First-principles data

BaInPd in C2/m, (010) face, 9.5-Å-thick slab
functional: HSE06
work function: 3.04 eV

Ag5Mg4Sn in P4/mmm, (110) face, 9.6-Å-thick slab
functional: PBEsol
work function: 4.13 eV

GeVY in P4/nmm, (100) face, 5.8-Å-thick slab
functional: PBEsol
work function: 3.55 eV

Zr3Fe2Cu in P4/mmm, (110) surface, 4.4 Å film
functional: PBEsol
work function: 3.80 eV